First-principles data

formula  space group  case  functional  remark  result
O vacancy near the amorphous Al<sub>2</sub>O<sub>3</sub>/amorphous In<sub>3</sub>GaZn<sub>2</sub>O<sub>8</sub> interface  -  2.2 Å into the amorphous Al2O3 from interface 1, total charge +1, reaction: H in the O vacancy → the vacancy + H on a nearby anion  r2SCAN + harmonic transition-state theory  one path at one site in one model; an end point may not be fully relaxed; more than one step, with one saddle converged; the path dips below its start; the reactants have a lower arrangement; only H's modes are counted; no tunnelling; not checked against measurements  deuterium kinetic isotope effect (k<sub>H</sub>/k<sub>D</sub>) on the forward rate constant at 125 °C 1.9; deuterium kinetic isotope effect (k<sub>H</sub>/k<sub>D</sub>) on the forward rate constant at 400 °C 1.6
gaseous W(NtBu)2(OiPr)2  -  -  PBE0-D3(BJ)  -  d_W-N (central atom-ligand bond) 1.748 Å; d_W-O (central atom-ligand bond) 1.886 Å; intrinsic atomic orbital charge on the central W 1.64 e; QTAIM atomic charge q(W) at the central atom 2.70 e
elementary step CH<sub>3</sub>C* + * → CH<sub>3</sub>* + C* on Cu(111)  -  -  rev-vdW-DF2  this method missed its lab check  activation energy from the adsorbed reactant 2.37 eV
AlNi  Pm-3m, No. 221  self-supporting film (orientation (110), thickness 0.61 nm), 3-atomic-layer slab, ordered H adsorption on the top side at a coverage of 8.6 × 10¹⁴ atoms/cm²  r2SCAN  -  adsorbate height h_H measured from the film's topmost atom 0.88 Å; smallest H adatom–Ni nearest-neighbour separation 1.70 Å